Computed values

We ran HSE06 on a-In-Ga-Sn-O (In:Ga:Sn = 1:1:1) containing an H_i defect (site average) (remark: a learned potential made the glass; not checked against measurements; the RPA puts such levels lower in energy) and found that its (+1/-1) CTL below the CBM (hydridic H only at charge -1) is -1.22 eV.

When an O atom (bonded to 2 Ga and 1 Zn at 1.82 to 1.89 Å) in amorphous Ga-Zn mixed oxide with a molar Ga-to-Zn ratio of 2:1 (no defects, quench #5) is calculated with r2SCAN (remark: such values missed their lab check; a learned potential made the glass), the ¹⁷O quadrupole coupling C_Q (eQV_zz/h) is 5.28 MHz and the asymmetry η_Q of the quadrupole coupling tensor is 0.53.

When AlBrCl* dissociation to AlBr* + Cl* on the (110) face of Al-terminated D0₂₃ (ZrAl3-type) ZrAl3 is calculated with harmonic transition-state theory on optB88-vdW//rev-vdW-DF2 (remark: the same calculation in rev-vdW-DF2 missed its lab check on barriers), the log10 of the forward rate coefficient in s⁻¹ at 200 °C is 9.6, the log10 of the forward rate coefficient in s⁻¹ at 300 °C is 10.1, the log10 of the forward rate coefficient in s⁻¹ at 400 °C is 10.5 and the common logarithm of the rate constant of the back reaction in s⁻¹ per site, at 300 °C and unit coverages is 11.3.

When F diffusion along the coincidence interface of Cu(111) with bcc Ta(110) (coincidence lattice with 14:10 surface cells, θ = 10.2°, ε(Ta) = 3.1%, -2.7%) is calculated with PBEsol (remark: the same calculation in r2SCAN missed its lab check; an idealized interface), the energy of F in the substitutional position above its ground-state configuration there is 0.40 eV, the energy of the F–vacancy complex on Cu sites above the most stable F configuration there is 0.27 eV and the energy of the F interstitial relative to the lowest-energy F configuration there is 0.00 eV.

When Si2Cl6 adsorbed on bare Ti(0001) (coverage 0.84 per nm², reacted: split into Si2 (on Ti) and 6 × Cl (on Ti), 6 Si-Cl bonds opened) is calculated with r²SCAN+rVV10 (remark: this method missed its lab check; the slab's magnetism is unchecked; the slab's magnetism is probably much exaggerated; other products may be lower), the adsorption energy with surface reaction, referenced to the gas-phase molecule (exothermic negative) is -13.72 eV.

We ran r²SCAN with a full core hole on an O atom (neighbours Ga at 1.82 Å (which has 4 O), Zn at 1.95 Å (4 O), Ga at 1.98 Å (5 O)) in non-crystalline In–Ga–Zn oxide with [In]:[Ga]:[Zn] = 3:2:1 (quenched, defect-free, sample ID 6, 1 eV broadening applied, energy calibrant: measured ZnO peak) (remark: such values missed their lab check; a learned potential made the glass) and found that its rising-edge energy at 0.25 Mb in the O K-edge absorption spectrum is 532.33 eV, its E_centroid (O K-edge XAS, 528–548 eV) is 538.54 eV, its 1st peak energy in O K-XANES (of 3 peaks) is 535.3 eV, its position of the 2nd of 3 oxygen K-edge absorption peaks is 540.3 eV and its O K-edge XAS peak energy E_peak (3rd of 3) is 546.3 eV.

We ran ωB97M-V/C-PCM//B3LYP-D4 on aqueous Si-O scission with HF as the etching species (Si(OH)3-OSi(OH)3 cluster for SiO2) (4 added explicit waters, c(etchant) = 1 mol/L, along the associative path) (remark: this method missed its lab check) and found that its Gibbs energy of activation at 25 °C taken as the largest increase from the reactants or any preceding minimum is 63.2 kJ mol⁻¹ and its common logarithm of the transition-state theory (TST) rate per bond per second in 1 molar etchant at 25 °C is 1.7.

We ran transition-state theory on r²SCAN+rVV10 on the reaction Zr-O + H2S → Zr-SH + H-O of one molecule with one Zr-O bond in ZrO2 glass (site: one bond selected for low TS energy, length: 2.23 Å, attacked Zr neighbours: 6 O, leaving O neighbours: 4 Zr, angles to the bond at O: 96°, 100°, 121°) (remark: not checked against measurements; a learned potential made the glass; other bonds change too; may be several orders of magnitude too high; the search is unsure in glasses with a metal; the attacked bond doesn't fully break; no tunnelling or back reaction) and found that its log10 of the reaction rate per bond in s⁻¹ at 25 °C, in equilibrium with the gas at 1 bar is -13.2.